Calculated properties

Q: What does r2SCAN with spin–orbit coupling give for trigonal SrGeIrO6 (P-31c, no. 163)?
A: The orbital magnetic moment of iridium with spins along [0.20 0 1] is -0.038 μ_B, the orbital magnetic moment of oxygen with spins along [0.20 0 1] is 0.016 μ_B, the orbital magnetic moment of iridium with spins along [1 0 −0.04] is 0.000 μ_B and the orbital magnetic moment of oxygen with spins along [1 0 −0.04] is 0.010 μ_B.

Task: estimate the r2SCAN with spin–orbit coupling result for tetragonal Ta3VFe2 (P4/mmm, no. 123).
Answer: orbital magnetic moment of vanadium with spins along c -0.127 μ_B, orbital magnetic moment of iron with spins along c 0.035 μ_B and mL(V) with spins along the a direction -0.089 μ_B

Task: estimate the r2SCAN with spin–orbit coupling result for cubic HfFeCoSn (F-43m, no. 216).
Answer: mL(Fe) with spins along the a direction 0.045 μ_B

Task: estimate the r2SCAN with spin–orbit coupling result for trigonal Ta3Fe8Al (P3m1, no. 156).
Answer: orbital magnetic moment of aluminum with spins along c -0.004 μ_B and mL(Al) with spins along the a direction -0.007 μ_B

Task: estimate the r2SCAN with spin–orbit coupling result for tetragonal MnNi12Zn3 (P4/mmm, no. 123).
Answer: orbital magnetic moment of manganese with spins along c 0.014 μ_B and mL(Mn) with spins along the a direction 0.014 μ_B

Q: What does r2SCAN with spin–orbit coupling give for D022 VPt3 (I4/mmm)?
A: The orbital magnetic moment of vanadium with spins along c is 0.059 μ_B.

Task: estimate the r2SCAN with spin–orbit coupling result for monoclinic Pb3Fe2(PO4)4 (P21/c, no. 14).
Answer: orbital magnetic moment of iron with spins along [0.26 0 1] 0.014 μ_B and orbital magnetic moment of iron with spins along the b axis 0.014 μ_B

Q: What does r2SCAN with spin–orbit coupling give for tetragonal SrFeRhSi2 (I-4m2, no. 119)?
A: The orbital magnetic moment of rhodium with spins along the b axis is 0.001 μ_B, the orbital magnetic moment of iron with spins along [1 0 −0.04] is 0.062 μ_B and the orbital magnetic moment of rhodium with spins along [1 0 −0.04] is -0.002 μ_B.

Task: estimate the r2SCAN with spin–orbit coupling result for rhombohedral TiVS3 (R-3, no. 148).
Answer: orbital magnetic moment of vanadium with spins along [1 0.03 0] -0.023 μ_B

Q: What does r2SCAN with spin–orbit coupling give for orthorhombic Ni6PdCu5 (Immm, no. 71)?
A: The mL(Pd) with spins along the a direction is 0.018 μ_B and the orbital magnetic moment of palladium with spins along c is 0.017 μ_B.

Q: What does r2SCAN with spin–orbit coupling give for orthorhombic CoNi14Zn (Amm2, no. 38)?
A: The orbital magnetic moment of cobalt with spins along the b axis is 0.074 μ_B.

Task: estimate the r2SCAN with spin–orbit coupling result for tetragonal ZrMnIn5 (P4/mmm, no. 123).
Answer: orbital magnetic moment of manganese with spins along c 0.012 μ_B and mL(Mn) with spins along the a direction 0.030 μ_B